Computed values

Compound & Case & Theory & Remark & Mean H-O ICOHP (added H bonded to 1 O) [eV] & Mean H-O bond order ICOBI (added H bonded to 1 O) \\
\hline
GaN(10$\bar{1}$0) whose top Ga and N atoms carry one OH and one H respectively, after adsorbing 6.1 HF per nm² & periodic surface cell, 0.99 nm² in area & r2SCAN+rVV10 & a rebuilt layer, which a real surface needn't reach; from a provisional projection & -9.25 & 0.79 \\